Simulation summary

compound, space group, system, experiment, functional, remark, result
KTl₃Cr₂V₂Cl₁₀F₂, No. 1, "gap: HSE06, wavelength: 589, thickness: 500", -, "r2SCAN with independent particles and HSE06's gap, at 589 nm", -, sub-direct-gap refractive index n(589 nm) 1.87; birefringence Δn at 589 nm for a photon energy below the direct gap 0.081
KAcN2H2, Cm, -, -, DD-r2SCANH with spin-orbit coupling, -, theoretical bandgap 3.64 eV
Hf₂GaGe, No. 51, (1 1 1)-oriented surface, -, r2SCAN meta-GGA, -, surface energy σ 1.48 J m-2
Ti₂Ir₃O₁₀, No. 65, "(1 0 0)-oriented surface, slab: large", -, the study of adsorption in BEEF-vdW (on RPBE's structures), -, BEEF-vdW ensemble uncertainty in the O adsorption energy 0.10 eV; BEEF-vdW uncertainty in the adsorption energy of OOH 0.40 eV; Bayesian error estimate (BEEF-vdW) for the difference in oxygen and OOH adsorption energies 0.33 eV
Fe₅Pt₄, No. 139, -, -, r2SCAN meta-GGA, -, shear modulus of elasticity 64 GPa; Young's modulus 175 GPa
hcp Mg, P63/mmc, -, "density = 1.74 g/cm³ (cast), cohesive energy = 146 kJ/mol (sublimation enthalpy)", r2SCAN+rVV10, -, crystal density 1.80 g/cm^3; E_coh 1.82 eV per atom; density of states at the Fermi level 0.364 per eV per atom
LuIn3, Pm-3m, interstitial H, -, r2SCAN meta-GGA, -, binding energy of a single interstitial H atom -0.69 eV; effective volume of one added hydrogen atom 6.9 Å3; M_tot(host cell + one H atom) − M_tot(host cell) 0.00 μ_B
Gd₈AgGa₇O₂₄, No. 2, -, -, r2SCAN meta-GGA, -, formation energy per atom -2.78 eV per atom
Mg₁₁HfBeSi₁₁As₂₄, No. 1, -, -, r2SCANh, -, crystal density 3.82 g/cm^3; decomposition energy ΔE_d (compound minus competing phases) 42 meV/atom
CuTiO3, Imm2, -, -, r2SCAN+U, -, net magnetization 0.00 μB per atom
MgTi₄Ni₅Pd₁₀, No. 83, -, -, r2SCAN meta-GGA, the magnetic order is undecided, net magnetization 0.03 μB per atom
GeS2, P-3c1, "scheme: MBD-FI, parts: layers", -, HSE06+TS, -, E_exf (HSE06+TS) 15.7 meV Å⁻²
D022 HfGa₃, -, (1 0 1)-oriented surface, -, r2SCAN meta-GGA, -, vacuum work function 4.47 eV
MgSc6C2O6, Fm-3m, -, -, r2SCANh, -, net magnetization 0.00 μB per atom
Cu₂SiO₄, No. 141, -, -, r2SCAN+U, -, V/N 10.2 Å³/atom
niobium pentoxide, No. 12, He at an interstitial site (Heᵢ), -, r2SCAN meta-GGA, -, binding energy of a single interstitial He atom -0.13 eV; effective volume of one added helium atom -0.7 Å3; M_tot(host cell + one He atom) − M_tot(host cell) 0.00 μ_B
Ag₂(BF₄)F₂, No. 26, -, -, r2SCAN meta-GGA, the magnetic order is undecided, maximum local magnetic moment 0.33 μ_B; μ_0M 0.09 T; Fermi-level spin polarization magnitude 100 %; ferromagnetic stabilization energy relative to the lowest competing magnetic order 0.0 meV per magnetic atom
Ni6Zn5Sb2, R-3m, -, -, r2SCAN meta-GGA, -, crystal density 7.91 g/cm^3; decomposition energy ΔE_d (compound minus competing phases) 43 meV/atom; E_coh 3.31 eV per atom; density of states at the Fermi level 0.41 per eV per atom
sodium pyrosulfate, No. 2, -, -, r2SCAN meta-GGA, -, self-trapping energy of the hole polaron 1.17 eV; depth of the in-gap state of the self-trapped hole 2.79 eV; depth of the self-trapped hole level on O 2.79 eV
ScCo₁₆Si₁₅, No. 146, -, -, r2SCAN meta-GGA, -, crystal density 6.76 g/cm^3; decomposition energy ΔE_d (compound minus competing phases) 54 meV/atom; E_coh 5.13 eV per atom; density of states at the Fermi level 0.20 per eV per atom
Fe₂Pd₂Pt, No. 83, "(1 2 1)-oriented surface, slab: large", -, r2SCAN meta-GGA, -, DFT-r2SCAN adsorption energy of atomic oxygen -0.29 eV
Ru₇Nb₃O₂₀, No. 59, -, -, r2SCAN meta-GGA, -, theoretical bandgap 0.00 eV
LaZn₃N₃, No. 194, -, -, HSE06 hybrid DFT, -, theoretical min. direct gap 1.90 eV; theoretical energy gap including spin-orbit interaction 1.89 eV; crystal density 6.69 g/cm^3; decomposition energy ΔE_d (compound minus competing phases) 41 meV/atom
TiAs2O7, P21/c, "neutral O vacancy, O-rich", -, HSE06 hybrid DFT, -, E_form 1.84 eV